- LiNbSe3 (R3c): SevenNet-0+D3(BJ) (machine-learned potential) (remark: doubtful: the cell is unstable against strain in DFT) elastic constant C11 62.29 GPa, elastic constant C12 20.06 GPa, elastic constant C13 27.94 GPa, elastic constant C33 63.25 GPa, elastic constant C44 -15.86 GPa
- bcc La: PET-OMAD-S (machine-learned potential) (remark: doubtful: the cell is unstable against strain in DFT) elastic constant C11 -2.85 GPa, elastic constant C12 35.74 GPa, elastic constant C44 3.69 GPa; vs experiment: C44 = 10 GPa (bcc, bcc phase, stabilised by temperature)
- AgGeMgZn (F$\bar{4}$3m): SevenNet-l3i5 (machine-learned potential) elastic constant C11 44.85 GPa, elastic constant C12 66.22 GPa, elastic constant C44 -3.08 GPa
- B2 RuTa: optB88-vdW (remark: doubtful: the cell is unstable against strain in DFT) elastic constant C11 155.4 GPa, elastic constant C12 299.4 GPa, elastic constant C44 76.72 GPa
- Ni (Im$\bar{3}$m): DFT (PBEsol) (remark: doubtful: the cell is unstable against strain in DFT) elastic constant C11 170.1 GPa, elastic constant C12 244.6 GPa, elastic constant C44 173.1 GPa
- AgHgN (P$\bar{6}$m2): DFT-LDA (remark: doubtful: the cell is unstable against strain in DFT) elastic constant C11 99.97 GPa, elastic constant C12 131.5 GPa, elastic constant C13 61.25 GPa, elastic constant C33 287.6 GPa, elastic constant C44 10.24 GPa
- GeNi$_{3}$OS$_{4}$ (P$\bar{6}$m2): CHGNet 0.3.0 (machine-learned potential) elastic constant C11 158.9 GPa, elastic constant C12 113.7 GPa, elastic constant C13 66.37 GPa, elastic constant C33 316.4 GPa, elastic constant C44 -6.49 GPa
- MgIr4O8 (R3m): MACE-MPA-0 (machine-learned potential) elastic constant C11 142.9 GPa, elastic constant C12 122.2 GPa, elastic constant C13 85.12 GPa, elastic constant C33 147.4 GPa, elastic constant C44 -0.36 GPa
- Bi2VSbO8 (I-4): PET-OMAD-S (machine-learned potential) elastic constant C11 176.0 GPa, elastic constant C12 138.6 GPa, elastic constant C13 84.17 GPa, elastic constant C33 163.0 GPa, elastic constant C44 28.62 GPa
- Cu2O (Pn-3m): rigid-ion Morse (force field) elastic constant C11 105.8 GPa, elastic constant C12 114.0 GPa, elastic constant C44 19.63 GPa; vs experiment: C11 = 126.1 GPa (cuprite, 293 K), C12 = 100.3 GPa (pulse-echo), C44 = 12.1 GPa (pulse-echo)
- NbSi7C8 (P3m1): PET-OMAD-S (machine-learned potential) elastic constant C11 425.3 GPa, elastic constant C12 107.5 GPa, elastic constant C13 83.96 GPa, elastic constant C33 481.8 GPa, elastic constant C44 -3.78 GPa
- Li$_{2}$NbSe$_{6}$Ta (R3): MACE-MPA-0 (machine-learned potential) elastic constant C11 54.46 GPa, elastic constant C12 27.25 GPa, elastic constant C13 24.76 GPa, elastic constant C33 64.67 GPa, elastic constant C44 2.00 GPa
- Hf$_{2}$P$_{2}$S (P$\bar{3}$m1): PET-OMat-S+D3(BJ) (machine-learned potential) elastic constant C11 62.01 GPa, elastic constant C12 47.17 GPa, elastic constant C13 74.66 GPa, elastic constant C33 167.3 GPa, elastic constant C44 -14.54 GPa
- LiPb (P4/mmm): DFT (PBEsol) (remark: doubtful: the k-mesh, or the interpolation on it, may be too coarse) elastic constant C11 56.56 GPa, elastic constant C12 26.30 GPa, elastic constant C13 29.38 GPa, elastic constant C33 44.66 GPa
- As$_{2}$IrMg (R3m): PET-OMat-S (machine-learned potential) elastic constant C11 68.37 GPa, elastic constant C12 88.42 GPa, elastic constant C13 60.10 GPa, elastic constant C33 78.22 GPa, elastic constant C44 -7.70 GPa
- BP$_{2}$Sb (P3m1): PET-MAD-S 1.6 (machine-learned potential) elastic constant C11 175.7 GPa, elastic constant C12 40.29 GPa, elastic constant C13 16.90 GPa, elastic constant C33 110.6 GPa, elastic constant C44 -0.93 GPa